Computed values

We ran DFT (PBEsol) on TaNbCo4 (P-6m2) (-1% biaxial strain in the (0001) plane) and found that its calculated VBM–CBM gap is 0.00 eV.
When shandite-type Pb2Pd3S2 (under uniaxial strain of -2% in the [11-20] direction) is calculated with DFT (PBEsol), the calculated VBM–CBM gap is 0.00 eV.